{"formula": "Ca2HfTiO6", "sg": "I4/m", "xc": "HSE06", "remark": "doubtful", "hole mass (harmonic mean over directions) [m_e]": 1.945}